Computed values

Calculations on the P_S defect (site 2 of 5) in ordered SnPtS2.5Se1.5 (space group Pm, #6) (1 of 10 replaced) with B1WC (remark: doubtful: the moment doesn't fit the electron count, so bands are partly filled on this k-mesh) yield a theoretical largest eigenvalue gap in the neighborhood of the Fermi level of 0.303 eV, a theoretical E_LUMO − E_HOMO of 0.000 eV, a total spin moment ms of the cell of 0.750 μ_B and a highest spin magnetic moment among all atomic sites of 0.195 μ_B.

Calculations on the (110) surface of MnFeGa (space group I4mm, #107) (9.2 Å slab) with r2SCAN yield a theoretical Eg of 0.00 eV.